formula	symmetry	functional	remark	heat of formation [eV/atom]
Ni2Ru4LuY5	I4/mmm, No. 139	vdW-DF2	doubtful: it includes the strain energy of another functional's geometry	-0.5
AlCu4Zr	F-43m, No. 216	r2SCAN+SOC	-	-0.2
MoZrHfO6	Cm, No. 8	r2SCAN+rVV10	doubtful: it includes the strain energy of another functional's geometry	-3.2
PtCuNb16	Cmmm, No. 65	PET-OMat-S (machine-learned potential)	-	0.0
La4Ag3Au	Pm	rMS-RPBEl	doubtful: it includes the strain energy of another functional's geometry	-0.4
SnPdSe2	R-3m, No. 166	SCAN+rVV10	doubtful: it includes the strain energy of another functional's geometry	-0.3
Rh5Ge2Si	Pbam, No. 55	r2SCAN+D3(BJ)	-	-0.6
PdMg11Ca	C2/m, No. 12	SOGGA	-	-0.1
Al2PbS4	P4/nbm, No. 125	AM05	-	-0.9
CrKS2	P-3m1, No. 164	MACE-MPA-0 (machine-learned potential)	-	-0.9
Ga4NPAs2	I-42m, No. 121	mBEEF	-	-0.3
Al2NiCuAg4Te8	C2, No. 5	DFT (PBEsol)	-	-0.1
CuAg4	P4/mmm, No. 123	hybrid DFT (HSE06)	doubtful: it includes the strain energy of another functional's geometry	0.0
Al2AuTi	P4/mmm, No. 123	DFT (PBEsol)	-	-0.5
PtTi	Pnma, No. 62	TM	doubtful: it includes the strain energy of another functional's geometry	-0.9
Bi7Sb	R3m, No. 160	PET-OMAD-S (machine-learned potential)	-	0.0